DFT results

crystal & space group & system & functional & remark & result \\
\hline
LiMg2NiO4 & #12 & neutral O vacancy defect, O-rich conditions & r²SCAN+U & - & formation energy 2.9 eV \\
B4C & #8 & (10-1) surface & r²SCAN & may be polar & surface energy 3.5 J/m2 \\